With DD-r²SCAN, we obtain for interstitial Mo in baddeleyite-type hafnia (net spin moment: 2 μB for charge +2, 1 μB for charge +1, metastable defect configuration for charge +1) (remark: such barriers missed their lab check, and real ones can be far lower) a classical electron capture barrier at charge +2 from the configuration coordinate diagram of 0.71 eV and an electron capture barrier from Marcus theory (initial charge state +2) of 0.63 eV.